Simulation summary

Crystal, Space group, Case, Theory, Remark, Result
HfO2 (hafnia), #29, "N_O-Sc_Hf complex, charge +1, spin 1/2, on the O site with 3 Hf at a mean 2.10 Å, about C1 symmetry, nucleus: Hf with 6 O at 2.04 to 2.21 Å and 1 N at 2.19 Å, 2.19 Å from the atom with the most spin", PBEsol on HSE06 geometries, the electron may be partly the host's own, net spin on the atom (in its Voronoi cell) -0.006 electrons
amorphous In-Ga-Zn-O (In:Ga:Zn = 1:3:6), -, "O atom (bonded to 1 In, 2 Ga and 1 Zn; 3.91 Å from the defect) at interstitial H (charge +1; as a hydroxyl; nearest metals Ga at 2.2 Å, Zn at 2.3 Å, Zn at 2.3 Å, Zn at 2.7 Å and Zn at 2.8 Å)", HSE06 on r2SCAN geometries, such values missed their lab check; a learned potential made the glass; includes a lasting rearrangement of the glass, quadrupole coupling C_Q of ¹⁷O 3.07 MHz
a regular Ge-Ge bond with added 2 H near the interface of GeO2 on Ge(001), -, 1.1 Å into the Ge from interface 1, r²SCAN, one site in one model; not checked against measurements, binding energy (positive if bound) relative to 2 free H atoms (charge 0 before and after) 4.23 eV; binding energy (positive if bound) relative to 2 free H atoms (Fermi level at the VBM of Ge) 4.23 eV; binding energy (positive if bound) relative to 2 free H atoms (Fermi level at mid-gap of Ge) 4.23 eV; binding energy (positive if bound) relative to 2 free H atoms (Fermi level at the CBM of Ge) 4.23 eV
ZrH4···SiH3F product complex formed by gas-phase ligand exchange between ZrH3F and SiH4, -, singlet spin state, ωB97X-D3(BJ), -, Si-F distance (bond that the reaction forms) 1.62 Å; Si-F Mayer bond order (bond that the reaction forms) 1.09
amorphous In-Zn-O with In:Zn = 5:1, -, "In atom (bonded to 5 O; 3.44 Å from the defect) at interstitial H (charge -1; as H on metal; nearest metals Zn at 1.7 Å, In at 2.0 Å, Zn at 2.5 Å, Zn at 3.2 Å and In at 3.3 Å)", r²SCAN, "such values missed their lab check, which had only other elements; a learned potential made the glass; usually not the lowest form at this charge", quadrupole coupling C_Q of ¹¹⁵In 193 MHz; field-gradient asymmetry η 0.62
the reaction SiHCl3* → SiHCl2* + Cl* on Si-terminated tetragonal MoSi2(112) precovered with 5.6 I per nm², -, 1.24 nm² cell, RPBE//rev-vdW-DF2, "the barrier may be too high, as the path starts above the reactants' lowest state; the surface itself rearranges; the layer rearranges into a higher form than its reference, and a lower one may exist; the search may have missed a lower arrangement of the layer; it binds differently on the clean surface", "energy of the transition state less that on the clean surface, both relative to the gas 2.07 eV"
wet-etch reaction in which aqueous OH⁻ breaks the Si-Si bond of silicon modeled as a SiH(SiH3)2-SiH3 cluster, -, "no additional explicit H2O molecules, 1 mol/L etchant, associative route", LC-ωPBE-D3(BJ)/SMD//B3LYP-D4, "this method missed its lab check; with so few waters the separated reactants lie too high, so the etchant seems too reactive", "Gibbs energy of the reactant complex relative to the separated reactants (25 °C) 19.7 kJ/mol; Gibbs energy of the first transition state relative to the separated reactants (Si-O forms, 25 °C) 36.7 kJ/mol; Gibbs energy of the first intermediate relative to the separated reactants (adduct, 25 °C) -4.6 kJ/mol; Gibbs energy of the second transition state relative to the separated reactants (Si-Si breaks, 25 °C) 24.0 kJ/mol; Gibbs energy of the second intermediate relative to the separated reactants (with the bond broken and a new group on the center, 25 °C) 7.7 kJ/mol; Gibbs energy of the third transition state relative to the separated reactants (H transfer, 25 °C) 12.4 kJ/mol"
unmodified iridium (111), -, "ordered monolayer of the sulfonic acid C4H10O3S (R-SO3H → RSO3* + ½ H2, R = butyl)", BEEF-vdW on rev-vdW-DF2 geometries, "not checked against measurements; a thicker slab probably binds a little more strongly; a small difference, which magnifies errors", "reaction energy per added molecule (on going from 3.93 to 4.49 per nm², negative if favourable) -0.7 eV; reaction energy per added molecule (on going from 4.49 to 5.24 per nm², negative if favourable) 1.4 eV"
Nb_Ni substitutional defect in amorphous Ni55W45, -, site average, RPBE on r2SCAN geometries, not checked against measurements; a learned potential made the glass, substitution energy (against bulk Nb and bulk Ni) 0.44 eV
5-atom Pd cluster on α-SiO2(101) (cristobalite) with a surface F density of 4.9 nm⁻², -, "lowest-energy geometry found, no chemical reaction with the support", PBEsol, the same calculation in r2SCAN+rVV10 missed its lab check; an atom lies within the surface, binding energy per atom against isolated adatoms (positive if bound) 1.27 eV; energy to detach one atom as an isolated adatom 1.75 eV
Os (osmium), #194, Zn impurity, r²SCAN, this method missed its lab check on differences between solutes, "equilibrium activation energy of diffusion by vacancies, from its most stable site 5.85 eV"
"amorphous Si2N2O surface bearing 1.7 NH2 groups, 3.4 OH groups and 3.4 NH groups per square nanometer", -, "etch step (*N)(*O)2SiF + HF(g) → (*O)2SiF2 + *NH (HF breaking the Si-N back bond), reacting Si with initial Si–F 1.59 Å, Si–O 1.62 and 1.62 Å and Si–N 1.70 Å, 1.70 Å bond cleaved, 1.18 nm² supercell", rev-vdW-DF2//r2SCAN+rVV10, "not checked against measurements; one patch of a glass that a learned potential made; one site of one small amorphous model; the surface is metastable, as it has a lower form", adsorption energy before reaction (negative if bound) -0.79 eV
aqueous-phase Si–N bond scission via acidic hydrolysis with H3O⁺ at the Si(NH2)2-NH site of a Si(NH2)2NH(SiH2NH)3 ring cluster representing silicon nitride, -, "with 3 extra explicit water molecules and 1 M etchant, via an associative route", r2SCAN-D4/SMD//B3LYP-D4, this method missed its lab check, "Gibbs energy of the third intermediate relative to the separated reactants (adduct, 25 °C) -41.7 kJ/mol; Gibbs energy of the fourth intermediate relative to the separated reactants (adduct, 25 °C) -40.9 kJ/mol; Gibbs energy of the fourth transition state relative to the separated reactants (Si-N breaks, 25 °C) -27.6 kJ/mol; Gibbs energy of the product complex relative to the separated reactants (25 °C) -110.0 kJ/mol"
rhombohedral LAO, #167, point defect Br_O, DD-RSH-CAM, this charge state isn't settled, "distance from the Br atom to its nearest neighbour, Al (charge +1) 2.29 Å; displacement of the Br atom from the lattice site (charge +1) 0.13 Å; distance from the Br atom to its nearest neighbour, Al (charge -1) 2.26 Å; displacement of the Br atom from the lattice site (charge -1) 0.18 Å"
anatase titania, -, "point defect Cu_Ti, M_tot = 2 μ_B at q = -1, M_tot = 1 μ_B at q = -2", r²SCAN, such values missed their lab check, "relaxation energy (charge -1, from the geometry of charge -2) 0.96 eV; Huang Rhys factor (charge -1, from the geometry of charge -2) 20; effective phonon energy (charge -1, along the -1/-2 configuration coordinate) 40 meV; relaxation energy (charge -2, from the geometry of charge -1) 0.76 eV; Huang Rhys factor (charge -2, from the geometry of charge -1) 20; effective phonon energy (charge -2, along the -1/-2 configuration coordinate) 30 meV"
monoclinic P21/c HfO2 with 12.5% cation-site Eu doping and 3.12% of O sites vacant for charge compensation, -, "relaxed lattice parameters and positions (zero stress), one Hf28Eu4O62 SQS, no configurational averaging", HSE06 on r2SCAN+rVV10 geometries, not checked against measurements; 4f levels left out, theoretical band gap (counting any defect levels) 5.32 eV
beta-silicon nitride, -, "C_Si-Ge_Si complex, charge -1, spin 1/2, about C1 symmetry, nucleus: Si with 4 N at 1.73 to 1.77 Å, 2.99 Å from the atom with the most spin", r2SCAN on HSE06 geometries, the isotropic part lacks core polarization, isotropic ²⁹Si hyperfine coupling a -78.6 MHz; axial ²⁹Si hyperfine coupling b (A∥ = a + 2b) -4.17 MHz
beta-gallium(III) oxide, #12, "Hf_Ga-O_i complex, charge 0, spin 1/2, on the Ga site with 6 O at a mean 2.00 Å, about C1 symmetry, nucleus: Hf with 7 O at 2.04 to 2.22 Å, part of the defect, 2.08 Å from the atom with the most spin", PBEsol on HSE06 geometries, this charge is never the stable one; the isotropic part lacks core polarization, isotropic ¹⁷⁷Hf hyperfine coupling a -21.3 MHz; axial ¹⁷⁷Hf hyperfine coupling b (A∥ = a + 2b) -0.59 MHz
"initially bare InP(110), after adsorbing 12.2 Br per nm²", -, "reaction 1/2 Br2(g) → Br(surface), 1.47 nm² cell", rev-vdW-DF2//r2SCAN+rVV10, "r2SCAN+rVV10 missed its lab check on metals; a rebuilt layer, which a real surface needn't reach", mean reaction energy (from zero up to this coverage) -1.28 eV; mean reaction energy (from 10.9 per nm² up to this coverage) -1.14 eV
"aqueous conversion of [Ce(C2O4)2(H2O)5] (capped square antiprismatic, singlet, ligand bound by 4 carboxyl O) to [Ce(C2O4)2(H2O)3] (capped trigonal prismatic, singlet, ligand bound by 4 carboxyl O)", -, "balanced by liquid water; ligand, in any protonation state: oxalate", r2SCAN-D4/SMD//B3LYP-D4 with no outer waters, not checked against measurements, standard Gibbs energy change at 25 °C 3.5 kJ/mol
HfZrO4 (HZO), #7, "Mg_Hf-H_i complex, M_tot = 1 μ_B at q = -2, M_tot = 0 μ_B at q = -3", HISS + one-dimensional multiphonon theory with HSE06 coupling, "one charge is never the lowest (negative U); the pair isn't bound at some charges; one vibration describes it poorly; the host also self-traps holes; other routes probably dominate; such values missed their lab check badly, and real capture can be far faster", direct multiphonon capture cross-section at 300 K (hole capture at charge -3) 1.8e-18 cm²
amorphous In-Zn-O with In:Zn = 1:5, -, "O atom (bonded to 3 In and 1 Zn; 2.74 Å from the defect) at an O vacancy with one H 2.6 Å away (charge +1; as H on metal; the missing O was bonded to 1 In and 3 Zn; the metals nearest to the vacant site are Zn at 2.4 Å, Zn at 2.6 Å, Zn at 2.7 Å, In at 2.9 Å and Zn at 3.1 Å)", LAK on r2SCAN geometries, such values missed their lab check; a learned potential made the glass; includes a lasting rearrangement of the glass, quadrupole coupling C_Q of ¹⁷O -2.22 MHz
amorphous Ga-Zn-O with Ga:Zn = 1:2, -, "Zn atom (bonded to 4 O at 1.93 to 2.10 Å), non-defective cell, melt-quench realization 5", r²SCAN, such values missed their lab check; a learned potential made the glass, quadrupole coupling C_Q of ⁶⁷Zn 35.3 MHz; field-gradient asymmetry η 0.32
BN, -, "recoiling B atom, hexagonal BN structure, bonded to 3 N, 192-atom cell at 0 K, at r2SCAN+rVV10's lattice, kicked about 3° off [-1010], 3° from pointing at a bonded neighbour, on a line that passes 0.1 Å from the N atom 1.4 Å ahead, one trajectory after a recoil of 39.1 eV", PBEsol on r2SCAN geometries, not checked against measurements, potential energy over the perfect crystal's (at the trajectory's highest frame) 28.13 eV
phosphorus vacancy near the heterointerface of pseudomorphic In0.5Ga0.5As grown on InP(001), -, "in the InP, 2.3 Å away from interface 1", HISS, one site in one model; the same calculation in HSE06 missed its lab check, transition level above valence band of In0.5Ga0.5As (+1/-1) 0.82 eV
bare AlN(10-10) surface, -, "reaction C3H8(g) → CH(CH3)2* + H* (dissociative adsorption; CH(CH3)2 goes to the Al atom and H to the N atom) at two bonded surface atoms (bare Al and bare N), in-plane supercell area 1.23 nm²", r2SCAN+rVV10, -, length of the new C-Al bond in the product 1.99 Å; length of the new H-N bond in the product 1.02 Å
reaction Cu(acac)2* → Cu(acac)* + acac* on Al-terminated θ-CuAl2(001) precovered with 1.1 acac per nm², -, "1.83 nm² cell, acac: acetylacetonate", harmonic transition-state theory on RPBE//rev-vdW-DF2, "it may split as it lands; the saddle has no imaginary mode on a rigid slab; may be too fast, as any rise to the separated fragments isn't counted", log10 of the forward rate constant in s⁻¹ (200 °C) 12.2; log10 of the forward rate constant in s⁻¹ (300 °C) 12.2; log10 of the forward rate constant in s⁻¹ (400 °C) 12.3
the reaction CH3CH(CH3)OH* → CH3CH(CH3)O* + H* on Mo(110) precovered with 10.7 CO per nm², -, 1.12 nm² cell, harmonic transition-state theory on RPBE//rev-vdW-DF2, "may be too fast, as any rise to the separated fragments isn't counted", "log10 of the reaction probability per collision from the gas (300 °C, if the layer doesn't block it) -27.9"
gas-phase dissociative ionization e⁻ + PtHMe(cod) → PtMe(cod) + H⁺ + 2 e⁻, -, "cod: 1,5-cyclooctadiene", PBE0-D3(BJ)//ωB97X-D3(BJ), not checked against measurements, thermochemical threshold energy at 0 K 17.03 eV
diamond cubic Si, Fd-3m, "Al on Si's site next to Au on Si's site, charge 0, spin 1, about C3v symmetry, nucleus: Au with 3 Si at 2.42 Å and 1 Al at 2.56 Å, part of the defect and with the most spin", DD-PBE0 on HSE06 geometries, "transition-metal guests' couplings missed their lab check; the ground state is unsure; the orbital term is left out, and may be large", isotropic ¹⁹⁷Au hyperfine coupling a -32.3 MHz; axial ¹⁹⁷Au hyperfine coupling b (A∥ = a + 2b) -9.22 MHz
"adsorbed NH3 on Ru(0001) bearing 1.3 preadsorbed 1,5-cyclooctadiene (cod) molecules per nm²", -, "1.59 nm² cell, cod: 1,5-cyclooctadiene", r2SCAN+rVV10//rev-vdW-DF2, the same calculation in rev-vdW-DF2 missed its lab check on clean surfaces; the clean surface's cell may differ in width, change in adsorption energy from the clean surface (positive if weaker) 0.23 eV
SiO2 on (110) silicon, -, Si atom (bonded to 4 Si at 2.34 to 2.36 Å; 3.8 Å from the defect's centre; 6.5 Å into the Si from the other interface) at a Si vacancy (charge -1; spin moment 1 μB; 8.6 Å into the Si from the interface) in a stack, PBEsol ΔSCF on HSE06 geometries, atoms' shifts narrowly missed their lab check; one small model of the interface; the mean of any spin-split line; the frozen core made Si's shifts 12% too large in test molecules, core-level Si 2p binding-energy shift (relative to the same atom without the defect) -0.39 eV